First-principles data

1. aqueous reaction in which HF breaks the Sn-O bond of the Sn(CH₃)(OH)₂-OSn(OH)₂CH₃ cluster (a model for a tin-oxo metal oxide resist), extra explicit waters: 3, etchant: 1 M, path: new group binds to the metal first: ωB97M-V/SMD//B3LYP-D4 (remark: this method missed its lab check; the metal has fewer neighbors than in many solids, so may react far more easily than its film; the metal may hold too few waters; ωB97M-V's barriers on metals are below measured ones; forms with a further bridge, which can be much lower, were left out) Δ‡G at 25 °C (greatest increase from the reactants or any preceding local minimum) 25.2 kJ/mol, log10 of the reaction rate per bond in 1/s from the Eyring equation at 25 °C with 1 M etchant 8.4
2. H₃O⁺-mediated Si–C bond hydrolysis in Si(OH)₃–CH₃ (low-k SiCOH cluster model) in aqueous solution, without additional explicit water molecules, etchant 1 mol L⁻¹, direct path (no adduct): DLPNO-CCSD(T)/CBS//B3LYP-D4 plus ωB97M-V/SMD solvation (remark: this method missed its lab check; a structure keeps a stray imaginary mode; with so few waters the barrier may be far off) Δ‡G at 25 °C (greatest increase from the reactants or any preceding local minimum) 134.1 kJ/mol, log10 of the reaction rate per bond in 1/s from the Eyring equation at 25 °C with 1 M etchant -10.7
3. the aqueous cleavage of the Si-C bond of SiF3-C6H5 (a cluster model of a low-k film, as made or after a plasma) by OH⁻, 3 further explicit waters, etchant at 1 mol/L, associative path: LC-ωPBE-D3(BJ)/SMD//B3LYP-D4 (remark: this method missed its lab check) Δ‡G at 25 °C (greatest increase from the reactants or any preceding local minimum) 134.7 kJ/mol, log10 of the reaction rate per bond in 1/s from the Eyring equation at 25 °C with 1 M etchant -10.8
4. aqueous cleavage of the Si-C bond of Si(OH)₃-CH₂F (a cluster model of a low-k film, as made or after a plasma) by HF, 3 extra explicit H2O, [etchant] = 1 M, associative alternative to the lowest pathway found: r2SCAN-D4/SMD//B3LYP-D4 (remark: this method missed its lab check) Δ‡G at 25 °C (greatest increase from the reactants or any preceding local minimum) 136.3 kJ/mol
5. reaction of the F⁻ anion with Sn(OH)₃–OSn(OH)₃ (model compound for SnO₂) that cleaves the Sn–O linkage in water, 6 additional explicit waters, etchant concentration 1 mol L⁻¹, via initial coordination of the entering ligand to the metal, not the lowest route located: ωB97M-V/SMD//B3LYP-D4 (remark: this method missed its lab check; rough, as a constrained structure stands in for a saddle; the metal has fewer neighbors than in many solids, so may react far more easily than its film; the metal may hold too few waters; ωB97M-V's barriers on metals are below measured ones; forms with a further bridge, which can be much lower, were left out) Δ‡G at 25 °C (greatest increase from the reactants or any preceding local minimum) 52.7 kJ/mol
6. aqueous oxidation of the Si-Ge bond of SiH2-Ge on an edge of a ten-atom cage cut from silicon and capped with H, as on a (100) face, with Si elsewhere (a cluster model of SiGe) by peracetic acid, one-step oxidation, [etchant] = 1 M, 3 extra explicit H2O: LC-ωPBE-D3(BJ)/SMD//B3LYP-D4 (remark: this method missed its lab check; a structure keeps a stray imaginary mode; ωB97M-V's barriers for Ge and SiGe are far above those from measured etch rates) Δ‡G at 25 °C (greatest increase from the reactants or any preceding local minimum) 137.6 kJ/mol, log10 of the reaction rate per bond in 1/s from the Eyring equation at 25 °C with 1 M etchant -11.3
7. aqueous W-O scission with H₃PO₄ as the etching species (WO₂(OH)-OWO₂OH cluster for WO₃), extra explicit waters: 2, etchant: 1 M, path: new group binds to the metal first: ωB97M-V/C-PCM//B3LYP-D4 (remark: this method missed its lab check; the metal has fewer neighbors than in many solids, so may react far more easily than its film; the metal may hold too few waters; ωB97M-V's barriers on metals are below measured ones; forms with a further bridge, which can be much lower, were left out) effective activation Gibbs energy at 25 °C (maximum rise above the lowest preceding minimum, reactants and off-path minima included) 64.3 kJ/mol, log10 of the reaction rate per bond in 1/s from the Eyring equation at 25 °C with 1 M etchant 1.5
8. neutral hydrolysis in water of the Si–C linkage in SiF₃–C₆H₅ (cluster model of a low-k film as made or after plasma exposure), in pure water, 3 extra waters treated explicitly, associative pathway other than the most favorable one found: LC-ωPBE-D3(BJ)/SMD//B3LYP-D4 (remark: this method missed its lab check) Δ‡G at 25 °C (greatest increase from the reactants or any preceding local minimum) 121.1 kJ/mol
9. the aqueous cleavage of the Si-O bond of Si(OSiH3)(OH)2-OH (a cluster model of SiO2) by H2F3⁻, 3 further explicit waters, etchant at 1 mol/L, associative path: PBE0-D3(BJ)/SMD//B3LYP-D4 (remark: this method missed its lab check) Δ‡G at 25 °C (greatest increase from the reactants or any preceding local minimum) 53.9 kJ/mol, log10 of the reaction rate per bond in 1/s from the Eyring equation at 25 °C with 1 M etchant 3.4
10. scission of the silicon–oxygen bond of Si(OH)₃-OB(OH)₂, a cluster model of borosilicate glass, by OH⁻ accompanied by N(CH₃)₄⁺ in water, associative mechanism, 3 additional explicit waters, preformed etchant complex at 1 mol/L: r2SCAN-D4/SMD//B3LYP-D4 (remark: this method missed its lab check) Δ‡G at 25 °C (greatest increase from the reactants or any preceding local minimum) 53.6 kJ/mol, decadic logarithm of the Eyring–Polanyi rate per bond in s⁻¹ at 25 °C with the pre-formed etchant complex at 1 mol dm⁻³ 3.4
11. aqueous etch step in which F⁻ breaks the Si-O bond of Si(OH)₃-OH, associative pathway, 4 additional explicit waters, etchant concentration 1 mol/L: PBE0-D3(BJ)/SMD//B3LYP-D4 (remark: this method missed its lab check) Δ‡G at 25 °C (greatest increase from the reactants or any preceding local minimum) 70.2 kJ/mol, log10 of the reaction rate per bond in 1/s from the Eyring equation at 25 °C with 1 M etchant 0.5
12. 2HF-mediated cleavage of the Si–O bond in the SiO_xN_y cluster Si(NH₂)(OH)₂–OSiH₃ in aqueous solution, associative mechanism, 3 additional explicit waters, preformed etchant complex at 1 mol/L: ωB97M-V/SMD//B3LYP-D4 (remark: this method missed its lab check; probably overstates the barrier, as another protonated group would leave first) Δ‡G at 25 °C (greatest increase from the reactants or any preceding local minimum) 41.0 kJ/mol, decadic logarithm of the Eyring–Polanyi rate per bond in s⁻¹ at 25 °C with the pre-formed etchant complex at 1 mol dm⁻³ 5.6